First-principles data

Formula  Space group  Case  Functional  Remark  Result  expt.
Cd3In2O8Si  Cm  +2% biaxial strain in the (100) plane, other dimensions held  DFT (PBE)  -  avg. NN distance rNN 2.037 Å; shortest In nearest-neighbour distance 2.165 Å; largest In–ligand distance in the first coordination shell 2.505 Å  -
SbTe4V  -  sheet  DFT-LDA  -  net spin moment 0.14 μB/atom  -
Mg2GeSiN4  Pc  -  DFT (PBEsol)  -  harmonic mean of the directional hole effective masses 1.642 m₀  -
GeN8Si5  R-3m  +2.4% biaxial strain in the (0001) plane, other dimensions held  SevenNet-0+D3(BJ) (machine-learned potential)  -  E_strained − E_unstrained 24.64 meV/atom; mean in-plane stress (negative in compression) 17.84 GPa  -
Ga6AlP3As4  R3m  +1% biaxial strain in the (0001) plane  DFT (PBEsol)  -  harmonic mean of the directional hole effective masses 0.153 m₀; E_strained − E_unstrained 2.130 meV/atom; mean in-plane stress (negative in compression) 1.666 GPa  -
Ge5Si4Sn  I-4m2  -3.6% biaxial strain in the (001) plane  DFT (PBEsol)  -  computed E_gap 0.00 eV  -
I-AuBr  I41/amd  -1% biaxial strain in the (110) plane  DFT-LDA  doubtful: it relaxed to a cell whose proportions differ from the given one's by over 8%  E_strained − E_unstrained 0.421 meV/atom; mean in-plane stress (negative in compression) -0.263 GPa  -
C2Ge5Sn3  Imm2  -  MACE-MPA-0 (machine-learned potential)  -  Voigt–Reuss–Hill shear modulus 20.74 GPa; VRH-averaged elastic modulus E 56.73 GPa; Poisson's ratio (Voigt–Reuss–Hill average) 0.368; Vickers hardness HV from an empirical formula 3.132 GPa; polycrystalline longitudinal sound velocity 4.140 km/s; transverse sound velocity vt of the polycrystalline aggregate 1.894 km/s  -
MgO2Zn  P3m1  -3% uniaxial strain along [0001]  DFT (PBEsol)  -  cell volume per atom 11.7 Å³/atom  -
ClTl  Fm-3m  -  DFT (PBE)  -  Poisson's ratio (Voigt–Reuss–Hill average) 0.329; polycrystalline longitudinal sound velocity 2.199 km/s; transverse sound velocity vt of the polycrystalline aggregate 1.109 km/s; θD^el 113.5 K  ClTl (CsCl type, Pm-3m): longitudinal speed of sound = 2.276 km/s (300 K, Hill average from single-crystal constants, ultrasonic pulse), transverse speed of sound = 1.147 km/s (300 K, Hill average from single-crystal constants, ultrasonic pulse); ClTl (Pm-3m): Poisson's ratio = 0.33; ClTl (cubic, Pm-3m): Debye temperature = 126 K (single crystal)
Hf4SSe5Te2  Pm  -  DFT-LDA  -  computed E_gap 0.00 eV  -
SnSi6C7  R3m  -1.5% uniaxial strain along [0001]  GFN1-xTB (tight binding)  -  computed lowest direct bandgap 2.746 eV  -